According to LAK on r2SCAN geometries, an O atom (bonded to 4 In; 3.24 Å from the defect) at interstitial H (charge -1; as a hydroxyl; nearest metals In at 2.5 Å, Zn at 2.5 Å, In at 2.6 Å, In at 2.7 Å and In at 3.0 Å) in a-In-Zn-O (cation ratio In:Zn = 2:1) (remark: such values missed their lab check; a learned potential made the glass; it may ionize in a larger cell; metals trap two of the electrons, and in HSE06 such forms are almost never as stable as charge +1) has a ¹⁷O quadrupolar coupling constant C_Q of -1.54 MHz.
At the RPBE on r2SCAN geometries level, Zr substituting for Ti in amorphous TiSi (averaged over the different sites) (remark: not checked against measurements; a learned potential made the glass; sites were chosen for an easy hop of the host's atom) shows a solute–vacancy binding energy for an adjacent Ti vacancy (positive = attraction) of 0.18 eV, a hopping barrier to a neighbouring vacant Ti site of 0.95 eV and a vacancy-hop activation energy relative to Ti self-diffusion (migration barrier difference minus binding energy) of -0.12 eV.
At the PBEsol ΔSCF on r2SCAN+rVV10 geometries level, a B atom (bonded to 3 F, and to O of the surface) of intact adsorbed BF3 on hydroxylated wurtzite ZnO(0001) with a bridging OH density of 5.6 × 10¹⁴ cm⁻² (adsorbate coverage of 0.92 per nm²) (remark: not checked against measurements; the slab has an unscreened polarization field; a bond of the surface opens) shows a B 1s binding energy shift relative to B bonded to 3 F in gas-phase BF3 of -5.63 eV.
At the rev-vdW-DF2 level, the band of the bend of OH bonded to three Y (the higher in wavenumber of 2 such; one mode per cell) at the reacting site before the step O-H* + SiMe3(NMe2) → O-SiMe3* + HNMe2 on hydroxylated bixbyite-phase Y2O3(111) with 3.1 × 10¹⁴ bridging OH per cm² (cell area 1.9 nm²) (remark: not checked against measurements) shows an IR intensity per cell with the field normal to the surface of 0.4 km/mol.
According to r2SCAN+rVV10 on rescaled r2SCAN geometries, interstitial He in NiSi2 (Fm-3m) (under 1 bar of He, if no compound forms) (remark: not checked against measurements) has a log10 of the helium solubility (atoms per host atom) at 100 °C of -31.0, a log10 of the helium solubility (atoms per host atom) at 400 °C of -20.3 and a log10 of the helium solubility (atoms per host atom) at 800 °C of -15.4.
According to HISS, an O vacancy with added H and F near the interface of SiO2 on Si0.75Ge0.25(001) strained to Si (0.3 Å into the Si0.75Ge0.25 from interface 1) (remark: one site in one model; not checked against measurements) has a passivation energy relative to molecular H2 and F2, EF at Si0.75Ge0.25 mid-gap, negative when exothermic of -4.71 eV and a passivation reaction energy (negative if exothermic) from HF (Fermi level at mid-gap of Si0.75Ge0.25) of -1.67 eV.
At the r2SCAN+rVV10 level, a w-AlN(0001) capacitor (Cr(111) electrodes, shorted, V = 0) (tFE = 8 cation layers, Cr (bcc) strained to the FE, abrupt interfaces, single domain) (remark: the same calculation in HSE06 missed its lab check; an electrode reconstructed) shows an n-type SBH (polarization away from the interface) of 2.22 eV, a φBn at the interface where P points from the film into the electrode of 2.63 eV, a hole SBH at the interface on the tail side of the polarization vector of 2.72 eV and a hole barrier Φh at the interface with positive bound polarization charge of 2.31 eV.
According to RPBE, an isolated Mn adatom on strained Ti(0001) (in-plane εxx = εyy = −1.5%) (remark: not checked against measurements; the adatom is metastable, as it's lower once it enters or rearranges the surface; functionals disagree on its spin) has an adatom migration barrier for hopping in the most favourable direction of 0.014 eV.
According to rev-vdW-DF2, the reaction H2O2* → 2 OH* on Ir(111) precovered with 1.9 hfac per nm² (1.61 nm² cell, hfac: hexafluoroacetylacetonate) (remark: this method missed its lab check on clean surfaces' barriers; the saddle has no imaginary mode on a rigid slab; the saddle is mainly another motion than the bond's breaking; the clean surface's cell may differ in width) has an ETS(covered) − ETS(clean), both relative to the gas phase of -0.29 eV.
According to HSE06 on r2SCAN geometries, an O atom (bonded to 1 In and 2 Ga; 3.92 Å from the defect) at an O vacancy holding one H (charge +1; as H on metal; the missing O was bonded to 1 In and 3 Ga; nearest metals Ga at 1.9 Å, Ga at 2.1 Å, Ga at 2.5 Å, In at 2.5 Å and Ga at 3.2 Å) in amorphous In-Ga-Zn oxide (In:Ga:Zn = 1:4:1) (remark: such values missed their lab check; a learned potential made the glass) has a ¹⁷O quadrupolar coupling constant C_Q of 4.23 MHz.
According to RPBE//r2SCAN+rVV10, the ligand transfer F* + ZrCl4 → Cl* + ZrFCl3, which hands Cl to a top Li atom (originally bonded to 5 F) on LiF(100) facet (1.18 nm² surface cell) (remark: r2SCAN+rVV10 missed its lab check on barriers; a more strongly bound state lies off this path; no saddle was found) has a highest overall barrier between any state and a later state, with the desorption step counted of 0.21 eV.
At the optB88-vdW//rev-vdW-DF2 level, adsorbed CH2C(CH)CH2 → adsorbed CH2C(C)CH2 + adsorbed H on η2-CuAl(001) with Al/Cu termination, lattice axes labelled so that b < c < a (remark: the same calculation in rev-vdW-DF2 missed its lab check) shows a forward activation barrier from the adsorbed reactant of 1.52 eV.
At the rev-vdW-DF2 on r2SCAN+rVV10 geometries level, the reaction Si-H + HCl → Si-Cl + H2 of one molecule with one Si-H bond in Si-rich a-SiN:H with 13 at.% H (Si52N56H16 model) (at one 1.5 Å bond picked for a low transition state and for a low product, with the attacked Si bonded to 1 H, 2 N and 1 Si, and the leaving H to 1 Si) (remark: not checked against measurements; the glass is a bond-switching model) shows an energy of the unreacted molecule adjacent to the bond vs. the isolated molecule and guest-free glass of -0.34 eV.
At the optB88-vdW//rev-vdW-DF2 level, Ru(acac)(CO) adsorbed on Al/Ru-terminated RuAl(110) (acac: acetylacetonate) (remark: the same calculation in rev-vdW-DF2 missed its lab check) shows an energy of formation from Ru(s), CH4(g), H2O(g) and H2(g) of 5.27 eV.
According to DD-r2SCAN + one-dimensional multiphonon theory with HSE06 coupling, the Be–vacancy pair (VC–BeC) in diamond (carbon) (spin state with total moment 1 μB for defect charge +1 and 0 μB for defect charge 0) (remark: such values missed their lab check badly, and real capture can be far faster) has a hole trapping cross-section at room temperature, direct multiphonon mechanism, trap charge 0 before capture of 6.5e-17 cm².
At the PBE0-D3(BJ)//ωB97X-D3(BJ) level, the gas-phase protolysis Ni(CH2CHCH2)Cp + CH3C(O)OH → Ni(CH2CHCH2)(CH3C(O)O) + CpH (remark: the same calculation in ωB97M-V missed its lab check on activation energies; part of the path wasn't followed, so the barrier may be higher) shows a ΔH‡ (298 K, singlet path, vs. separated reactants) of 50.6 kJ/mol.